Mo(PhMe) adsorbed on Mo(110) precovered with 9.1 O per nm² (supercell area of 1.75 nm²) was studied in rev-vdW-DF2 (remark: this method missed its lab check on clean surfaces; an adsorbate's ring lies on the surface, and has nearly left its metal; the clean surface was searched harder than the layer; the clean surface's cell may differ in width; it binds differently on the clean surface), where its ΔΔE_ads vs. clean surface (positive = weaker binding) equals 0.65 eV. Within r2SCAN+rVV10//rev-vdW-DF2, HCO adsorbed on Ru(10-15) precovered with 2.4 Me-amd per nm² (1.69 nm² cell, Me-amd: N,N'-dimethylacetamidinate) (remark: the same calculation in rev-vdW-DF2 missed its lab check on clean surfaces; an adsorbed state may be short-lived; the clean surface's cell may differ in width) is found to have a ΔΔE_ads vs. clean surface (positive = weaker binding) of 0.16 eV.